Calculated properties

Q: What does r2SCAN+rVV10 give for a randomly substituted solid solution of Cu$_{2}$GeTe$_{0.733}$S$_{2.267}$ (Imm2, no. 44)?
A: The alloy mixing energy E$_{mix}$ is 32.7 meV/atom, the mixing enthalpy interaction parameter is 0.354 eV per shared site, the ρ is 5.09 g/cc and the V/V$_{Vegard}$ − 1 is 0.0 %.

Task: estimate the r2SCAN with HSE06 band edges result for a Mg substitutional on Lu in M'-type LuTaO$_{4}$ (at the defect's most favorable μ limit) (remark: further charges may be stable).
Answer: ΔE$_{f}$(q = +1) with the Fermi energy at the VBM 2.57 eV, ΔE$_{f}$(q = 0) with the Fermi energy at the VBM 2.28 eV and ΔE$_{f}$(q = -1) with the Fermi energy at the VBM 3.16 eV

Q: What does HSE06 give for a native Ge interstitial in ordered Ge$_{0.5}$Si$_{0.5}$S$_{2}$ (I$\bar{4}$, no. 82)?
A: The ε(0/2+) − E$_{v}$ is 1.99 eV, the E$_{c}$ − ε(0/2+) is 1.59 eV, the ε(2−/0) − E$_{v}$ is 2.81 eV and the E$_{c}$ − ε(2−/0) is 0.76 eV.

Q: What does HSE06 give for an Al substitutional on Zn in P2 Sr2 Zn1 (Ibam, no. 72)?
A: The ε(0/+) − E$_{v}$ is 1.37 eV and the E$_{c}$ − ε(0/+) is 0.03 eV.